First-principles data

1. indium gallium zinc oxide in R3m, tin dopant on an indium site, ordered cell, q = +1, no phonon-electron scattering, isotropic average: PBEsol (partly with r2SCAN force constants) + T-matrix and Boltzmann transport (remark: the same calculation in r2SCAN missed its lab check on dopants that give free carriers; the defect's scattering is probably a little low; the real, disordered material conducts heat much less well) concentration of defects at which the phonon thermal conductivity at 300 K falls by 10% 5.1e+20 cm⁻³
2. α-cristobalite SiO2(101) slab with 4.9 Si-H terminations per nm² of surface, reaction Si-H* + SiMe3(NMe2) → Si-SiMe3* + HNMe2 (SiMe3(NMe2) = (dimethylamino)trimethylsilane), in-plane cell area 1.63 nm²: HSE06-D3(BJ)//r2SCAN+rVV10 (remark: not checked against measurements) reaction energy to the adsorbed products, relative to the separated reactants 0.06 eV, energy of the separated products relative to the separated reactants 0.28 eV, desorption energy of the gaseous by-product 0.22 eV
3. Mo(110) (clean surface), Mo(CO)6 adsorbed on a full inhibitor layer of butanal (bound by butanal → C4H7O* + ½ H2; 5.9 per nm²), 10 Pa gas pressure, 1.54 nm² cell: transition-state theory on r2SCAN+rVV10 (remark: not checked against measurements; with estimated vibrations) base-10 logarithm of the equilibrium fractional coverage of the intact adsorbate at 250 °C, without reactions -8.5
4. Ru(10-15) with adsorbed CH3C(O)NC: rev-vdW-DF2 Bader net charge Q_ads -0.99 e, ΔΦ (after minus before adsorption) at one adsorbate per 1.35 nm² -0.21 eV, maximum harmonic vibrational wavenumber of the adsorbate 3053 1/cm
5. amorphous HfO2 with 6.7 OH per nm², surface Hf atom (bonded to 6 O, and to Cl of the adsorbate; 3.2 Å below the adsorbate-free surface's top heavy atom) beside reacted SiCl4 (split into Cl3Si (on O) and Cl (on Hf)), coverage 0.84 per nm²: r2SCAN ΔSCF on r2SCAN+rVV10 geometries (remark: its lab check passed, but had no case like this; one small patch, and a learned potential made the glass; its calibration, in a metal, may not carry over; other products may be lower; less sure for a transition metal in a compound) Hf 4f7/2 core-electron binding energy (CEBE) from the adsorbate-free substrate's vacuum level on a scale anchored to one measured line 20.86 eV